Simulation summary

Q: What does r2SCAN+rVV10 give for AlN(10-10), with one F on each top Al and one H on each top N, after adsorbing 4.3 HF per nm² (cell area 0.93 nm²) (remark: a rebuilt layer, which a real surface needn't reach; from a provisional projection)?
A: The bond-averaged ICOHP before surface treatment for the retained back bonds to nitrogen of a raised surface aluminum atom binding 2 added F is -5.49 eV and the ICOHP_avg of retained Al–N back bonds following the modification step (lifted surface Al coordinated by 2 introduced F) is -4.21 eV.

Task: estimate the r2SCAN+rVV10 result for amorphous Si3N4 with NH2 and NH (rearranged, 3.4 NH2/nm² replaced by Br) (cell area 1.16 nm²) (remark: a rebuilt layer, which a real surface needn't reach; from a provisional projection; one patch of a glass that a learned potential made).
Answer: avg. ICOHP (Si–N back bonds, intact), before modification, surface Si binding 1 added Br -8.02 eV and final-state average ICOHP of the unbroken back bonds to N of surface Si atoms having 1 added Br neighbours -8.16 eV